Q: What does r2SCANh, of the electrons alone, at long wavelengths give for La$_2$Ti$_3$O$_9$ (space group C2/m)?
A: The linear birefringence is 0.012 and the RI is 2.325.

Q: What does HSE06, of the electrons alone, at long wavelengths give for Li3Sr3La5O12 (space group Pm)?
A: The linear birefringence is 0.043 and the RI is 1.975.

Task: estimate the r2SCAN, of the electrons alone, at long wavelengths result for Si$_2$BAsO$_8$ (space group P$\bar{4}$).
Answer: linear birefringence 0.021 and RI 1.600

Q: What does r2SCANh, of the electrons alone, at long wavelengths give for Pb$_2$Bi$_2$Ti$_4$O$_{13}$ (space group Imm2)?
A: The linear birefringence is 0.133 and the RI is 2.562.